Simulation summary

LaPtI in P-3m1, +1.5% biaxial strain in the (0001) plane by HSE06+D3 → calculated energy gap 1.3 eV
GaBAs2 in R3m, at 5 GPa by TASK → calculated energy gap 0.9 eV
hexagonal Sr-Zn-Sn compound SrZnSn in P6_3/mmc by r2SCAN+SOC → volume per atom 28 Å3/atom
HfSiC2 in R3m by LAK (remark: doubtful) → hole effective mass (harmonic mean over directions) 1.129 m₀